RPBE//rev-vdW-DF2 predicts that HMe-amd adsorbed on Si-terminated IrSi(011) (axes b < a < c) (HMe-amd: N,N'-dimethylacetamidine) (remark: the same calculation in rev-vdW-DF2 missed its lab check) has an adsorbate binding energy (negative = attractive) of -1.15 eV and a formation energy (gas-phase references: CH4, NH3, H2) of 4.17 eV.
PBE0-D3(BJ)//ωB97X-D3(BJ) predicts that dissociative ionization of gaseous GeCl2(NH3) to GeCl2⁺ + NH3 + 2e⁻ by electron impact (remark: not checked against measurements) has a reaction threshold energy from thermochemistry at 0 K of 10.91 eV.